DFT results

RbZnP [P4/nmm] was studied in HSE06 hybrid DFT, where its calculated direct gap E_g,dir equals 0.868 eV.